DFT results

We ran r2SCAN meta-GGA on the Sc-In compound Sc₅In in No. 38 and found that its mean Bader basin volume (Sc) is 20.1 Å³ and its mean Bader basin volume (In) is 38.2 Å³.
When the Y-Co-Bi compound Y₁₂Co₆Bi in No. 204 is calculated with r2SCAN meta-GGA, the mean Bader basin volume (Y) is 20.2 Å³, the mean Bader basin volume (Co) is 26.5 Å³ and the mean Bader basin volume (Bi) is 48.3 Å³.